We ran AM05 on CsKSe (space group R-3m, #166) and found that its E_f is -1.05 eV/atom.
When La3AuAl3Si2 (space group P-62m, #189) is calculated with LAK, the E_f is -0.62 eV/atom.
When CaLiP (space group P63/mmc, #194) is calculated with rev-vdW-DF2, the E_f is -1.08 eV/atom.
When YAgTe2 (space group P-421m) is calculated with rev-vdW-DF2 (remark: doubtful: it includes the strain energy of another functional's geometry), the E_f is -0.92 eV/atom.